| Crystal | System | Theory | Remark | Absolute IR intensity A per cell (E-field perpendicular to the surface) [km/mol] |
|---|---|---|---|---|
| α-cristobalite SiO2(101) with 4.9 single silanols per nm² | band of the rock of CH3 bonded to C (mixed with the antisymmetric Hf-O stretch of O bonded to C and Hf; the 4th highest in wavenumber of 5 such; one mode per cell) at the reacting site after the step O-H* + Hf(OiPr)4 → O-Hf(OiPr)3* + iPrOH, 1.6 nm² cell | PBEsol | not checked against measurements; another conformer than in r2SCAN+rVV10; the product may have lower forms | 8.1 |